We ran rev-vdW-DF2//r²SCAN+rVV10 on the reaction GeH3* → GeH2* + H* (decomposition of an adsorbed fragment; the group's H moves to a surface Ge atom that is three or more bonds from its site) at the two atoms of one dimer (Ge-GeH3 and Ge-H) on otherwise unpassivated Ge(001)-(2×1) (surface supercell of 2.56 nm²) (remark: not checked against measurements) and found that its reaction energy is 0.50 eV and its ΔE_rxn, product at the best site found is -0.25 eV.
We ran RPBE//rev-vdW-DF2 on the reaction NH3* → NH2* + H* on Rh(100) (remark: not checked against measurements) and found that its ΔE_rxn (species adsorbed separately) is 0.01 eV.